First-principles data

At the r2SCAN+rVV10 level, an interstitial O at the 180° domain wall on (100) in polar orthorhombic (Pca21) HfO2 (with the tetragonal pattern reversed and the polar layers in register, charge -2, defect at (0, 0, 0.5) of the non-polar parent's cell, one defect per 51 Å² of wall) (remark: not checked against measurements; the interstitial leaves its cage as the wall passes; the defect changes its form as the wall passes; uncorrected for its images' field, which can attract the wall) shows an absolute difference in defect energy between the two domains of 0.001 eV.